Formula & Space group & Theory & E$_{form}$ [eV per atom] \\
\hline
Mg$_{32}$OTe$_{31}$ & P-43m & r²SCAN+rVV10 & -1.06 \\
InZr$_2$N$_3$ & P2$_1$/m & r²SCAN & -1.31 \\
LaOs$_2$GeSi & I4mm & r²SCAN & -0.62 \\
Li$_{10}$Sr$_5$Ge$_4$SiO$_{20}$ & P1 & r²SCAN & -2.52 \\
ThMnNi4 & Cmmm & r²SCAN & -0.37 \\
Zr$_5$Ta$_3$N$_{11}$ & Cm & r²SCAN & -1.59 \\
SrY3Si4 & Pmmn & r²SCAN & -0.79 \\
Zr$_4$N$_5$ & C2/m & r²SCAN & -1.85 \\
Ba2Zr3Ir7Pt2Al5 & Amm2 & r²SCAN & -0.95 \\
ReIr$_4$ & I4/m & r²SCAN & -0.11 \\
Ta$_2$Nb$_2$Ni$_2$Pt$_3$ & Cmmm & r²SCAN & -0.56 \\
Li4HgCdSn2S8 & P1 & r²SCAN+rVV10 & -0.93 \\
Cu$_{13}$O$_7$ & C2/c & r²SCAN+U+rVV10 & -0.56 \\
LiRh3O6 & Pnnm & r²SCAN & -1.09 \\
BiNb$_2$S$_4$ & C2 & r²SCAN+rVV10 & -1.11 \\
NiTi8O18 & C2/m & r²SCAN & -3.01 \\
La2GaAlO6 & R-3 & HSE & -3.12 \\
Cd$_6$ZnSb$_2$Te$_4$ & C2 & r²SCAN+rVV10 & -0.32 \\
Y$_5$AlTiSi$_5$O$_{21}$ & P1 & PBE0 & -3.33 \\
Sc$_4$SbTe$_3$ & I4/mmm & r²SCAN+rVV10 & -1.27 \\
CdZn(NH$_2$)F$_3$ & Pmn2$_1$ & HSE & -1.48 \\
NaW$_3$Se$_3$ & P6$_3$/m & r²SCAN+rVV10 & -0.52 \\
Li$_2$HfCl$_6$ & P-31m & r²SCAN+rVV10 & -2.15 \\
AuHf$_{30}$SbC$_{15}$TeBr$_{28}$ & Cm & r²SCAN & -1.29 \\
Cu$_6$Be$_{17}$Ga & R3m & r²SCAN & -0.10 \\
Ta5Nb4Cd3P6S6 & P-62m & r²SCAN & -1.01 \\
MoRuB$_8$ & Pmma & r²SCAN & -0.19 \\
Na$_2$ZrSn$_2$O$_7$ & P-1 & r²SCAN+rVV10 & -2.31 \\
BaCa$_2$Ru$_2$O$_7$ & Cmc2$_1$ & r²SCAN+rVV10 & -2.27 \\
Y4PoTe5 & Cm & r²SCAN+rVV10 & -1.63 \\
Zr2NbGe2 & Immm & r²SCAN & -0.68 \\
Na$_3$CrO$_4$ & P-42m & r²SCAN & -1.96 \\